Calculated properties

Compound	Symmetry	Theory	Remark	ω_max(Γ) [cm^-1]
hexagonal titanium tin nitride Ti3SnN2	P6_3/mmc, hexagonal	PET-MAD-S 1.6 (machine-learned potential)	without LO-TO splitting	532
tetragonal As1 Ga2 In2 Sb3	P-4m2, tetragonal	hybrid DFT (HSE06)	without LO-TO splitting	223